First-principles data

| formula | space group | system | theory | remark | result |
|---|---|---|---|---|---|
| monoclinic HfO$_2$ | P2$_1$/c | defect pair of substitutional Ti on the Hf site and substitutional Mg on the Hf site, charge 0, atom: Ti with 6 O at 1.92 to 2.30 Å, part of the defect | HSE06 ΔSCF on r2SCAN geometries | such values missed their lab check, which had only other elements | Ti 2p core-level shift with respect to Ti_Hf in the 0 charge state -0.17 eV |
| monoclinic HfO2(010) between TiN(001) electrodes with 3.7 more O per nm² | - | Ti atom (bonded to 2 N at 1.86 Å and 2 O at 1.87 Å; 1.8 Å from the defect's centre; 0.9 Å outside the electrode's outer plane) at a Ti vacancy (in the electrode's outer plane) in a stack | PBEsol ΔSCF on r2SCAN geometries | atoms' shifts narrowly missed their lab check; one small model of the interface; includes a wider rearrangement of the stack; atoms move off their sites | change in the same atom's Ti 2p binding energy on introducing the defect 0.15 eV; initial-state part of the defect-induced Ti 2p BE shift (same atom, with vs. without the defect) -0.32 eV; core-hole screening contribution to the Ti 2p shift with respect to the same atom in the absence of the defect 0.47 eV |
| ordered Hf$_{0.5}$Zr$_{0.5}$O$_2$ | Pc | defect pair of substitutional Ti on the Hf site and substitutional C on the O site, polar orthorhombic phase, Hf and Zr in alternate (001) planes, charge +2, on the O site with 2 Hf at 2.04 to 2.13 Å and 1 Zr at 2.17 Å, atom: Ti with 6 O at 1.95 to 2.21 Å and 1 C at 1.98 Å, part of the defect | HSE06 ΔSCF on r2SCAN geometries | such values missed their lab check, which had only other elements | Ti 2p core-level shift with respect to Ti_Hf in the 0 charge state -1.73 eV |
| rutile TiO2 | P42/mnm | Au on Ti's site, charge -3, atom: Ti with 6 O at 1.82 to 2.01 Å, 3.6 Å from the defect | r2SCAN ΔSCF | such values missed their lab check, which had only other elements; less sure, as charge may have moved towards the hole | ΔE$_B$(Ti 2p) relative to the perfect crystal -0.92 eV; final-state contribution to the Ti 2p core-level shift relative to the perfect crystal -0.49 eV |
| hafnon (HfSiO$_4$) | - | defect pair of substitutional Ti on the Hf site and substitutional F on the O site, charge +1, atom: Ti with 7 O at 1.94 to 2.27 Å, part of the defect | PBEsol ΔSCF on r2SCAN geometries | such values missed their lab check, which had only other elements; less sure, as charge may have moved towards the hole | Ti 2p core-level shift with respect to Ti_Hf in the 0 charge state 0.41 eV |
| bixbyite In$_2$O$_3$ | Ia$\bar{3}$ | defect pair of substitutional Ti on the In site and substitutional Ga on the In site, charge +1, on the In site with 6 O at 2.13 to 2.23 Å, atom: Ti with 6 O at 1.86 to 2.17 Å, part of the defect | r2SCAN ΔSCF | such values missed their lab check, which had only other elements | Ti 2p core-level shift with respect to Ti_In in the +1 charge state -0.15 eV; Ti 2p initial-state CLS vs. Ti_In (q = +1) -0.21 eV; final-state contribution to the Ti 2p core-level shift relative to Ti on the In site in charge state +1 0.06 eV |